Formula; Symmetry; Case; Functional; Result
SiC; F-43m; recoiling C atom, bonded to 4 Si, 184-atom cell at 0 K, kicked along [-0.08 -1 -0.75], 33° from pointing at a bonded neighbour, on a line that passes 0.5 Å from the C atom 3.0 Å ahead; r2SCAN molecular dynamics; "peak kinetic energy of any non-PKA atom (11.9 eV recoil) 2.3 eV; peak kinetic energy of any non-PKA atom (14.3 eV recoil) 2.7 eV; peak kinetic energy of any non-PKA atom (17.2 eV recoil) 3.2 eV; peak kinetic energy of any non-PKA atom (20.6 eV recoil) 3.7 eV; peak kinetic energy of any non-PKA atom (24.8 eV recoil) 4.2 eV; peak kinetic energy of any non-PKA atom (27.1 eV recoil) 4.5 eV"
ordered Si₀.₅Ge₀.₅; F4̄3m, cubic; primary Si recoil, PKA bonded to 4 Ge, 144-atom supercell, T = 0 K, recoil about 3° off [100] and 53° from the direction to a bonded neighbor, impact parameter 1.8 Å with the Ge atom 4.2 Å ahead; r2SCAN molecular dynamics; "peak kinetic energy of any non-PKA atom (6.91 eV recoil) 0.9 eV; peak kinetic energy of any non-PKA atom (9.95 eV recoil) 1.5 eV; peak kinetic energy of any non-PKA atom (11.9 eV recoil) 1.8 eV; peak kinetic energy of any non-PKA atom (14.3 eV recoil) 1.8 eV; peak kinetic energy of any non-PKA atom (17.2 eV recoil) 2.8 eV; peak kinetic energy of any non-PKA atom (18.8 eV recoil) 4.1 eV"
magnesia; Fm3̄m, cubic; primary O recoil, PKA bonded to 6 Mg, 184-atom supercell, T = 0 K, recoil about 3° off [100] and 3° from the direction to a bonded neighbor, impact parameter 0.1 Å with the Mg atom 2.1 Å ahead; r2SCAN molecular dynamics; "peak kinetic energy of any non-PKA atom (11.9 eV recoil) 6.2 eV; peak kinetic energy of any non-PKA atom (20.6 eV recoil) 12.4 eV; peak kinetic energy of any non-PKA atom (29.7 eV recoil) 19.2 eV; peak kinetic energy of any non-PKA atom (42.8 eV recoil) 29.5 eV; peak kinetic energy of any non-PKA atom (61.6 eV recoil) 44.3 eV; peak kinetic energy of any non-PKA atom (74 eV recoil) 54.3 eV"
gallium(III) arsenide; F4̄3m, cubic; primary As recoil, primary knock-on atom with 4 bonds to Ga, directed along [0.17 -1 0.01], 48° from head-on with a bonded neighbor, aimed 1.6 Å wide of the Ga atom 4.4 Å ahead, 144-atom system at 0 K; r2SCAN molecular dynamics; "peak kinetic energy of any non-PKA atom (6.91 eV recoil) 1.3 eV; peak kinetic energy of any non-PKA atom (9.95 eV recoil) 1.5 eV; peak kinetic energy of any non-PKA atom (11.9 eV recoil) 1.7 eV; peak kinetic energy of any non-PKA atom (14.3 eV recoil) 1.9 eV; peak kinetic energy of any non-PKA atom (15.7 eV recoil) 1.4 eV; peak kinetic energy of any non-PKA atom (17.2 eV recoil) 1.5 eV"